First-principles data

| Formula | System | Theory | Remark | Quadrupole coupling C_Q of ¹⁷O [MHz] |
|---|---|---|---|---|
| a-InGaZnO4 at a low density of 4.75 g/cm³ | O atom (bonded to 1 In and 2 Zn; 3.26 Å from the defect) at an O vacancy holding one H (charge +1; as H on metal; the missing O was bonded to 1 In, 1 Ga and 1 Zn; nearest metals Zn at 1.8 Å, Ga at 2.2 Å, In at 2.2 Å, Ga at 3.2 Å and Zn at 3.7 Å) | HSE06 on r2SCAN geometries | such values missed their lab check; a learned potential made the glass | 5.91 |